{"compound": "KGaS2O8", "space_group": "#12", "method": "an optimally tuned hybrid (PBE-based)", "tuned percentage of short-range HF exchange [%]": 38.9, "quadratic spread of the Wannier function used to tune the functional [Å²]": 3.06}
{"compound": "Ta8Sr20O39(001)", "space_group": "#1", "method": "DFT (r2SCAN)", "remark": "on the SrO side of (001), next to O, Sr and Ta", "r²SCAN co-adsorption energy of adjacent H2 fragments [eV]": 0.06}
{"compound": "ordered SiTe0.875Se0.125", "space_group": "#160", "method": "r²SCAN+rVV10", "rigidity modulus [GPa]": 37, "elastic modulus (E) [GPa]": 85}
{"compound": "ScBiO4(112)", "space_group": "#109", "method": "DFT (r2SCAN)", "remark": "may be polar", "γ_surf [J/m²]": 1.26}
{"compound": "Ta2LaN4", "space_group": "#63", "method": "DFT (r2SCAN)", "E_form [eV atom⁻¹]": -1.47}
{"compound": "MoNbTi", "space_group": "#42", "method": "r²SCAN+rVV10", "calculated Eg [eV]": 0.00}
{"compound": "calcium ferrite (Fe2CaO4)", "system": "(201)-oriented surface", "method": "r²SCAN+U+rVV10", "γ_surf [J/m²]": 1.62}
{"compound": "ScBiSe", "space_group": "#129", "method": "HSE06 with spin-orbit coupling", "decrease in the HSE06 bandgap on including SOC [eV]": 0.00}
{"compound": "MoLiRb2Cl6(111)", "space_group": "#225", "method": "the study of adsorption in HSE06+D4 (starting from r²SCAN's structures)", "CO adsorption energy (HSE06+D4) [eV]": -0.31}
{"compound": "layered Ti3Li2O7", "method": "DFT (r2SCAN)", "magnetic moment per atom [μB/atom]": 0.00}
{"compound": "MgB2C2", "space_group": "#58", "method": "r²SCAN+rVV10", "volume [Å^3/atom]": 9.1}
{"compound": "Mn4AgO8", "space_group": "#8", "method": "hybrid DFT (HSE06)", "magnetic moment per atom [μB/atom]": 0.08}